GaN, Li-F pair (Li_Ga–F_N), charge +1, spin 1/2, about Cs symmetry, nucleus: Ga with 4 N at 1.92 to 1.96 Å, 1.95 Å from the atom with the most spin, mean of 2 alike | PBEsol on HSE06 geometries | CQ(⁶⁹Ga) 13.1 MHz | Voronoi atomic spin population ρ -0.002 electrons